Computed values

Within LAK, orthorhombic ZnSiN2 (at 5 GPa) (remark: doubtful: it includes the strain energy of another functional's geometry) is found to have a H − H(R3m) of -365.0 meV per atom.